Calculated properties

orthorhombic Ti9Si12Se2S (space group Imm2, #44)
functional: DFT-r2SCAN
elastic shear modulus: 97 GPa
E-modulus: 234 GPa

tetragonal AgInGeS4 (space group I-4, #82)
functional: DFT-r2SCAN
elastic shear modulus: 16 GPa
E-modulus: 42 GPa

orthorhombic CaRhAl (space group Pnma, #62)
functional: DFT-r2SCAN
elastic shear modulus: 29 GPa
E-modulus: 78 GPa

AgCu2TaTe2S2 (space group Cmm2)
functional: DFT-r2SCAN
elastic shear modulus: 19 GPa
E-modulus: 47 GPa

hexagonal MnAuSe2 (space group P63/mmc, #194)
functional: DFT-r2SCAN
elastic shear modulus: 15 GPa
E-modulus: 42 GPa

trigonal Ta5Nb3C4 (space group P3m1, #156)
functional: DFT-r2SCAN
elastic shear modulus: 138 GPa
E-modulus: 352 GPa

cubic antiperovskite Ni3ZnN
functional: DFT-PBEsol
elastic shear modulus: 78 GPa
E-modulus: 210 GPa

rhombohedral Fe2Co3NiCuTe (space group R-3m, #166)
functional: DFT-r2SCAN
elastic shear modulus: 29 GPa
E-modulus: 76 GPa

tetragonal Nb12NiSi5 (space group I422, #97)
functional: DFT-r2SCAN
elastic shear modulus: 120 GPa
E-modulus: 300 GPa

hexagonal BaAu5 (space group P6/mmm, #191)
functional: DFT-r2SCAN
elastic shear modulus: 18 GPa
E-modulus: 52 GPa

TlBa2BiO6 (space group P21/c)
functional: DFT-r2SCAN
elastic shear modulus: 37 GPa
E-modulus: 100 GPa

cubic antiperovskite Sr3SiO (space group Pm-3m, #221)
functional: r²SCAN+rVV10
elastic shear modulus: 43 GPa
E-modulus: 103 GPa